{"formula": "Si(001) surface with a 2×1 surface unit cell and Cl termination", "case": "reaction SiH3(g) + Cl* → SiH3Cl(g) (abstraction by a radical) at a surface Si atom, 2.36 nm² cell", "xc": "transition-state theory on HSE06-D3(BJ)//r²SCAN+rVV10", "remark": "r2SCAN+rVV10 missed its lab check on barriers; a barrierless path may exist", "log10 of the rate of crossing the barrier in s⁻¹ (from the gas at 1 Torr, per free site, 400 °C)": 3.2, "log10 of the rate of crossing the barrier in s⁻¹ (from the gas at 1 Torr, per free site, 600 °C)": 3.4, "log10 of the rate of crossing the barrier in s⁻¹ (from the gas at 1 Torr, per free site, 800 °C)": 3.6, "log10 of the rate of crossing the barrier in s⁻¹ (from the gas at 1 Torr, per free site, 1000 °C)": 3.7}
{"formula": "α-cristobalite SiO2(101) with 4.9 Si-CH3 per nm²", "case": "etch step (*O)3Si(CH3) + HF(g) → (*O)3SiF + CH4(g) (HF replacing CH3), 1.63 nm² cell", "xc": "transition-state theory on r²SCAN+rVV10", "remark": "this method missed its lab check on barriers", "log10 of the rate of crossing the barrier in s⁻¹ (from the gas at 1 Torr, per free site, 25 °C)": -21.6, "log10 of the rate of crossing the barrier in s⁻¹ (from the gas at 1 Torr, per free site, 250 °C)": -11.3, "log10 of the rate of crossing the barrier in s⁻¹ (from the gas at 1 Torr, per free site, 600 °C)": -5.8, "log10 of the rate constant of crossing the barrier in s⁻¹ (from the adsorbed state, 25 °C)": -19.2, "log10 of the rate constant of crossing the barrier in s⁻¹ (from the adsorbed state, 250 °C)": -5.9, "log10 of the rate constant of crossing the barrier in s⁻¹ (from the adsorbed state, 600 °C)": 1.1}
{"formula": "2×1-reconstructed Si(001), otherwise H-terminated", "case": "reaction NH3(g) → NH2* + H* (dissociative adsorption) at the two atoms of one dimer (bare Ge and bare Ge), 2.36 nm² cell", "xc": "transition-state theory on RPBE//r²SCAN+rVV10", "remark": "r2SCAN+rVV10 missed its lab check on barriers", "log10 of the rate of crossing the barrier in s⁻¹ (from the gas at 1 Torr, per free site, 400 °C)": -1.8, "log10 of the rate of crossing the barrier in s⁻¹ (from the gas at 1 Torr, per free site, 600 °C)": -0.8, "log10 of the rate of crossing the barrier in s⁻¹ (from the gas at 1 Torr, per free site, 800 °C)": -0.2, "log10 of the rate of crossing the barrier in s⁻¹ (from the gas at 1 Torr, per free site, 1000 °C)": 0.3, "log10 of the rate constant of crossing the barrier in s⁻¹ (from the adsorbed state, 400 °C)": 3.7, "log10 of the rate constant of crossing the barrier in s⁻¹ (from the adsorbed state, 600 °C)": 5.7}